First-principles data

The Pt_Ga defect in luzonite AlGa₃As₄ (space group No. 215) (an ordered alloy) was studied in DD-RSH-CAM, where its Pt–As nearest-neighbour bond length for charge -2 equals 2.42 Å and its displacement of Pt from the lattice site in charge state -2 equals 0.00 Å.